Computed values

GFN1-xTB (tight binding) predicts that B20 CoSi (biaxially strained by +3% in the (110) plane, cell otherwise fixed) has a strain energy of 25.22 meV per atom and an average in-plane stress (σxx + σyy)/2 (tensile > 0) of 10.64 GPa.

PET-MAD-S 1.6 (machine-learned potential) gives coesite (SiO2) in C2/c (under biaxial strain of +1.6% in the (010) plane) a strain energy of 4.221 meV per atom and an average in-plane stress (σxx + σyy)/2 (tensile > 0) of 3.692 GPa.

SevenNet-0 (machine-learned potential) gives SrCd2As2 in P-3m1 (+1.6% uniaxial strain along [0001]) a strain energy of 0.908 meV per atom and an axial stress under uniaxial loading (tensile positive) of 0.683 GPa.

PET-MAD-S 1.6+D3(BJ) (machine-learned potential) predicts that POI3 in Pmn21 (under uniaxial strain of +1.5% in the [001] direction, other dimensions fixed) has a strain energy of 0.207 meV per atom and an axial stress under uniaxial loading (tensile positive) of 0.119 GPa.